{"formula": "Hf4SnS4Se6", "sg": "P3m1", "case": "+3% uniaxial strain along [1-100], other dimensions held", "xc": "SCAN+rVV10", "theoretical minimum vertical band gap [eV]": 1.208}
{"formula": "In4Ga2Te3Se3", "sg": "P3m1", "case": "+1.2% biaxial strain in the (0001) plane", "xc": "vdW-DF", "theoretical minimum vertical band gap [eV]": 0.213}
{"formula": "Zr2S2SeTe", "sg": "Pm", "xc": "HSE06", "theoretical minimum vertical band gap [eV]": 0.812, "harmonic average of the effective mass of holes over crystal directions [m₀]": 0.407}
{"formula": "SrZrTeO6", "sg": "P312", "case": "at 6 GPa", "xc": "DD-r²SCANH", "theoretical minimum vertical band gap [eV]": 6.108, "median of the optical transition energies [eV]": 12.84}
{"formula": "KZnInCl6", "sg": "P312", "xc": "DD-r²SCANH", "theoretical minimum vertical band gap [eV]": 7.039}
{"formula": "LiHfPtGa", "sg": "F-43m", "xc": "TASK", "theoretical minimum vertical band gap [eV]": 2.555}
{"formula": "C6H4N2O", "sg": "P21/c", "xc": "B1WC", "theoretical minimum vertical band gap [eV]": 3.609}
{"formula": "bcc Ar", "sg": "Im-3m", "xc": "HSE06+D3", "theoretical minimum vertical band gap [eV]": 10.19, "lab value": "Ar (fcc, Fm-3m): band gap 14.19 eV"}
{"formula": "hexagonal Na2CO3", "case": "-0.5% biaxial strain in the (0001) plane", "xc": "LDA", "theoretical minimum vertical band gap [eV]": 3.217}
{"formula": "Pb4Se3Te", "sg": "P4mm", "xc": "evGW0@r²SCAN", "theoretical minimum vertical band gap [eV]": 0.625}
{"formula": "HfSi6C7", "sg": "Imm2", "xc": "GW (G0W0 from PBEsol)", "theoretical minimum vertical band gap [eV]": 1.484}
{"formula": "CdMg2SSe2", "sg": "Imm2", "xc": "HSE06", "theoretical minimum vertical band gap [eV]": 3.077}